[HSE06 on r²SCAN geometries] non-crystalline In–Ga–Zn oxide with [In]:[Ga]:[Zn] = 5:1:3, H atom (of a hydroxyl; nearest O at 0.973 and 2.54 Å; its O has In at 2.17 Å (which has 6 O), In at 2.24 Å (6 O), In at 2.34 Å (6 O); H at 1.79 Å) at an O vacancy holding two H (charge +2; as one H on metal and a hydroxyl; the missing O was bonded to 3 In and 1 Zn; nearest metals In at 2.0 Å, In at 2.5 Å, In at 2.6 Å, Zn at 2.6 Å and In at 3.6 Å) (remark: such values missed their lab check, which had only other elements; a learned potential made the glass): quadrupole coupling C_Q of ²H = 0.278 MHz, field-gradient asymmetry η = 0.04